DFT results

Compound, Symmetry, Case, Theory, Remark, Result
Sr-Ca compound Sr2Ca, "P-3m1, No. 164", -, DFT (r2SCAN), -, cohesive energy 1.90 eV/atom; states at Fermi level 0.42 per eV per atom; unenhanced Sommerfeld coefficient 2.94 mJ/(mol K²); density 2.28 g/cm³
a-O60Zn20Sn20, -, "cobalt interstitial (Co(i)), mean over sites, Fermi level at the valence band's top, against fcc Co", DFT (r2SCAN), the same calculation in HSE06 failed its lab check; a learned potential made the glass; only 1 of 6 sites gave a value, formation energy (charge 0) 1.32 eV